Simulation summary

Task: estimate the HSEsol result for Ti3Al in No. 194 (+3.6% shear strain between [0001] and [1-100]).
Answer: theoretical band gap 0.0 eV
In experiments on unstrained Ti3Al (P63/mmc), the band gap is 0 eV (metallic, no gap).